First-principles data

[DFT-PBEsol] tungsten(IV) selenide (WSe2), sheet, on the lattice of WS2: EA = 3.57 eV